antipolar o-ZrO<sub>2</sub> (100) film (Pbca, freestanding, 3 cation layers thick), clean slab, indexed to a 10.1 × 5.3 × 5.1 Å bulk cell by one-shot HSE06 on r²SCAN+rVV10 orbitals and geometries (remark: this method missed its lab check; it may have no barrier to the lower form; only metastable; the k-mesh can miss a band edge) -> ionization energy from the bulk VBM at the surface with the higher vacuum level 8.68 eV, ionisation energy I from bulk E<sub>v</sub> at the face with lower E<sub>vac</sub> 8.34 eV
a free-standing (001) film of 6 cation layers cut from monoclinic (P21/c) HfO2, with 2 HF taken up on each face per 26 Å² cell by r²SCAN+rVV10 (remark: the same calculation in HSE06 missed its lab check; sensitive to the arrangement of H; the k-mesh can miss a band edge) -> ionization energy from the bulk VBM at the surface with the higher vacuum level 7.92 eV, ionisation energy I from bulk E<sub>v</sub> at the face with lower E<sub>vac</sub> 7.35 eV
a free-standing (110) film of 8 cation layers cut from monoclinic (P21/c) Hf0.5Zr0.5O2, Hf and Zr in alternate planes, with 1 × (O replaced by NH) on each face per 38 Å² cell by one-shot HSE06 on r²SCAN+rVV10 orbitals and geometries (remark: not checked against measurements; sensitive to the arrangement of H; the k-mesh can miss a band edge) -> IE (higher-E<sub>vac</sub> face) 6.12 eV, surface ionization potential on the side where the vacuum level lies lower 6.07 eV, E<sub>EA</sub> on the high-vacuum-level side of the film 1.24 eV, electron affinity χ at the face with the lower vacuum level 1.19 eV, calculated E<sub>g</sub> (counting any surface states) 4.88 eV